Computed values

When Ti4Cd3 (I4/mmm) is calculated with DFT (PBEsol), the shear elastic modulus is 46 GPa and the Young modulus is 120 GPa. We ran DFT (r2SCAN) on ThHfN2 (R-3m) and found that its shear elastic modulus is 144 GPa and its Young modulus is 353 GPa. When NaBiO2 (C2/c) is calculated with DFT (r2SCAN), the shear elastic modulus is 25 GPa and the Young modulus is 63 GPa. When Ba2Cu6P3 (P-6m2) is calculated with r2SCAN+rVV10, the shear elastic modulus is 30 GPa and the Young modulus is 81 GPa. We ran r2SCAN+U on MgGaTi(PO4)3 (R3c) and found that its shear elastic modulus is 68 GPa and its Young modulus is 176 GPa. We ran DFT (PBEsol) on Ho6ErS8 (Fm-3m) and found that its shear elastic modulus is 57 GPa and its Young modulus is 142 GPa. When Pd2CuCd (P4/mmm) is calculated with DFT (r2SCAN), the shear elastic modulus is 42 GPa and the Young modulus is 116 GPa. We ran r2SCAN+rVV10 on AlPSe2S2 (C2) and found that its shear elastic modulus is 7 GPa and its Young modulus is 18 GPa. When CrTiO4 (P2_1/c) is calculated with r2SCAN+U, the shear elastic modulus is 116 GPa and the Young modulus is 299 GPa. When HfZn (Pm-3m) is calculated with DFT (r2SCAN), the shear elastic modulus is 55 GPa and the Young modulus is 144 GPa. We ran DFT (r2SCAN) on Li6UO6 (R-3m) and found that its shear elastic modulus is 42 GPa and its Young modulus is 108 GPa. When Tm2CdIn5 (P4/mmm) is calculated with DFT (r2SCAN), the shear elastic modulus is 36 GPa and the Young modulus is 90 GPa. We ran DFT (r2SCAN) on Ir2Au (P-3m1) and found that its shear elastic modulus is 108 GPa and its Young modulus is 287 GPa. When Sc5SnTe5 (C2/m) is calculated with r2SCAN+rVV10, the shear elastic modulus is 37 GPa and the Young modulus is 92 GPa. We ran DFT (r2SCAN) on PbRhTe (P2_1/c) and found that its shear elastic modulus is 48 GPa and its Young modulus is 121 GPa. When LiCuGe (P-6m2) is calculated with DFT (r2SCAN), the shear elastic modulus is 38 GPa and the Young modulus is 97 GPa.